{"compound": "CuIr4La2P3", "space_group": "P-4m2", "system": "substitutional lutetium on the lanthanum site, site fraction 1/6", "method": "HSE06", "substitution energy [eV]": 0.30}
{"compound": "cubic Lu2Ge2O7", "method": "HSE06", "calculated band gap [eV]": 5.23}
{"compound": "VHfS2Se2", "space_group": "Pm", "system": "two-dimensional crystal, 1 monolayer", "method": "HSE06+D3(BJ)", "remark": "doubtful", "work function [eV]": 6.22}
{"compound": "BaTeO4", "space_group": "P21/c", "system": "(001) surface, 13.5 Å film", "method": "HSE06", "calculated band gap [eV]": 4.29}
{"compound": "Ga2Ca3Ge4", "space_group": "C2/m", "system": "substitutional arsenic on the germanium site (next to 1 Ga and 2 Ge), site fraction 1/12", "method": "optPBE-vdW", "remark": "doubtful: it includes the strain energy of another functional's geometry", "substitution energy [eV]": -0.16}
{"compound": "Sc4Sb3Se", "space_group": "Cmmm", "method": "GGA-PBEsol", "density of states within about 0.4 eV of the Fermi level [states/eV per atom]": 0.342}
{"compound": "IrMgP", "space_group": "Pnma", "system": "(1 0 0) slab, film 9.5 angstroms in thickness", "method": "GGA-PBEsol", "surface energy [J/m2]": 1.43}
{"compound": "RuSc5", "space_group": "P-1", "method": "GGA-PBEsol", "volume [Å³/atom]": 21.2}
{"compound": "D022 Al3Nb", "system": "substitutional beryllium on the aluminum site (site 1 of 2), 16.7% Be substitution", "method": "AM05", "density of states within about 0.4 eV of the Fermi level [states/eV per atom]": 0.323}
{"compound": "beta-HCoO2", "system": "(10-10) slab, film 5.8 angstroms in thickness", "method": "PET-MAD-S 1.6 (machine-learned potential)", "surface energy [J/m2]": 2.76}
{"compound": "InZnPtBa", "space_group": "R3m", "system": "substitutional aluminum on the platinum site, site fraction 1/8", "method": "r²SCAN+rVV10", "remark": "doubtful: it includes the strain energy of another functional's geometry", "substitution energy [eV]": 1.39}
{"compound": "Zr6HfSc", "space_group": "Amm2", "system": "substitutional niobium on the hafnium site, site fraction 1/4", "method": "HSE06", "substitution energy [eV]": 0.63}
{"compound": "Bi2ZnO4", "space_group": "C2/m", "system": "(0 1 0) slab, film 6.8 angstroms in thickness", "method": "HSE06", "surface energy [J/m2]": 0.49}
{"compound": "In5N2As2Sb", "space_group": "Cm", "system": "(010) surface, 8.0 Å film", "method": "r²SCAN+rVV10", "ionization potential [eV]": 4.99}
{"compound": "half-Heusler RuVSb", "system": "substitutional osmium on the ruthenium site, site fraction 1/8", "method": "GGA-PBEsol", "calculated gap between filled and empty levels [eV]": 0.108}
{"compound": "Rh2NbCa", "space_group": "P4/mmm", "system": "(1 1 0) slab, film 4.4 angstroms in thickness", "method": "MACE-MPA-0 (machine-learned potential)", "surface energy [J/m2]": 1.10}
{"compound": "CuCaAsF", "space_group": "P4/nmm", "method": "HSE06", "density of states within about 0.4 eV of the Fermi level [states/eV per atom]": 0.244}
{"compound": "Sr4YSe5", "space_group": "I4/m", "system": "neutral Se vacancy (next to 4 Sr and 2 Y), 30-atom cell", "method": "mBEEF", "density of states within about 0.4 eV of the Fermi level [states/eV per atom]": 0.339}
{"compound": "Ga3AlTeSeS2", "space_group": "Cm", "method": "r²SCAN+D3(BJ)", "onset of strong absorption (10 per μm) [eV]": 2.939, "reflectance at 589 nm [%]": 24.84, "refractive index at 589 nm": 2.986, "extinction coefficient at 589 nm": 0.054, "refractive index at 193 nm": 2.111, "extinction coefficient at 193 nm": 2.479}
{"compound": "Hf2AsP", "space_group": "R3m", "system": "(11-20) surface, 7.3 Å film", "method": "mBEEF", "remark": "doubtful: it includes the strain energy of another functional's geometry", "surface energy [J/m2]": 1.66}
{"compound": "NbTaAg6Te8", "space_group": "P-4m2", "system": "substitutional manganese on the silver site (site 1 of 3), site fraction 1/12", "method": "PBEsol+SOC", "net spin moment of the cell [μB]": 3.998, "largest spin moment on one atom [μB]": 3.678, "largest orbital moment on one atom, in size [μB]": 0.014}
{"compound": "InNi2Co2Sb", "space_group": "P-6m2", "system": "(11-20) slab, film 8.5 angstroms in thickness", "method": "HSE06", "remark": "not the ground state", "calculated band gap [eV]": 0.00}
{"compound": "AuK2Sb", "space_group": "Cmcm", "system": "neutral interstitial potassium, 32-atom simulation cell, with respect to the elemental phases", "method": "HSE06", "remark": "doubtful: it includes the strain energy of another functional's geometry", "formation energy [eV]": 1.78}
{"compound": "Pb4SSe2Te", "space_group": "P4/mmm", "system": "(1 1 0) slab, film 9.2 angstroms in thickness", "method": "r²SCAN+rVV10", "ionization potential [eV]": 4.37}
{"compound": "AlGaS2Se", "space_group": "Cm", "system": "(0 1 0) slab, film 5.6 angstroms in thickness", "method": "WC", "remark": "doubtful: the cells may differ in a second way, such as a distortion that only some of them made, so their differences needn't come from the stated change", "calculated smallest direct gap [eV]": 2.279}
{"compound": "CaBa5", "space_group": "P4/mmm", "system": "(1 0 1) slab, film 13.7 angstroms in thickness", "method": "r²SCAN", "surface energy [J/m2]": 0.39}
{"compound": "ZnPdSr2", "space_group": "R3m", "method": "r²SCAN", "density of states within about 0.4 eV of the Fermi level [states/eV per atom]": 0.617}
{"compound": "Fe4CoPd2Ni", "space_group": "P4/mmm", "method": "PBEsol+DMFT", "largest lasting moment of a d shell in the paramagnet [μB]": 2.541, "largest instantaneous moment of a d shell [μB]": 2.766}
{"compound": "Cu2FeSc8", "space_group": "C2/m", "system": "(1 1 0) slab, film 13.4 angstroms in thickness", "method": "r²SCAN", "density of states within about 0.2 eV of the Fermi level [states/eV per atom]": 0.880}
{"compound": "Sn5Ge7Si4", "space_group": "P3m1", "system": "Pb substituting for Sn (next to 3 Si and 1 Sn), 1 in 15", "method": "LDA", "remark": "doubtful: it includes the strain energy of another functional's geometry", "substitution energy [eV]": 0.69}
{"compound": "WSi4C5", "space_group": "R3m", "method": "r²SCAN+SOC", "remark": "doubtful: the cell's symmetry or starting geometry may have kept it from a lower structure", "density of states within about 0.4 eV of the Fermi level [states/eV per atom]": 0.229}
{"compound": "Al2MnCr", "space_group": "P4mm", "method": "HSE06", "density of states within about 0.2 eV of the Fermi level [states/eV per atom]": 0.287, "mean Fermi velocity [10⁵ m/s]": 3.713}